Compound; Symmetry; Case; Theory; Result
Ga2PdCo2IrMn2; P-4m2, tetragonal; -; r²SCAN; V/N 13.1 Å^3/atom
PdLaSi2; Cmcm, orthorhombic; +2.25% biaxial strain in the (001) plane; HSE; V/N 20.0 Å^3/atom
In5Ru4Fe; P4/mmm, tetragonal; at 5 GPa; MS-PBEl; "density of electronic states g(E) within roughly 0.2 eV on either side of the Fermi level 0.732 states/eV per atom; spin polarisation near the Fermi level -14.07 %; largest atomic spin magnetic moment 2.417 μ_B"
SnIn2MgN4; I-42m, tetragonal; on the lattice of MgIn2GeN4; HSE; calculated electronic band gap 1.73 eV